Calculated properties

Task: estimate the r²SCAN with a full core hole result for an O atom (of a hydroxyl; neighbours Zn at 2.04 Å (which has 5 O), In at 2.22 Å (6 O); H at 0.972 Å; 0.97 Å from the defect) at interstitial H (charge +1; as a hydroxyl; nearest metals Zn at 2.5 Å, Ga at 2.6 Å, In at 2.6 Å, Zn at 2.9 Å and In at 3.1 Å) in a-InGaZnO₄ (cooling rate 270 K/ps) (remark: such values missed their lab check; a learned potential made the glass).
Answer: shift of the onset of the O K-edge absorption (relative to the same atom without the defect) 1.22 eV and shift of the centroid of the O K-edge absorption (relative to the same atom without the defect) 0.87 eV

Task: estimate the LAK with a full core hole on r²SCAN geometries result for an O atom (of a hydroxyl; neighbours Ga at 1.85 Å (which has 4 O), Zn at 2.18 Å (5 O); H at 0.972 Å; 0.97 Å from the defect) at interstitial H (charge +1; as a hydroxyl; nearest metals Ga at 2.4 Å, Zn at 2.5 Å, Ga at 3.1 Å, In at 3.2 Å and Zn at 3.7 Å) in amorphous In-Ga-Zn-O (In:Ga:Zn = 3:2:1) (remark: such values missed their lab check; a learned potential made the glass).
Answer: shift of the onset of the O K-edge absorption (relative to the same atom without the defect) 1.98 eV and shift of the centroid of the O K-edge absorption (relative to the same atom without the defect) 0.75 eV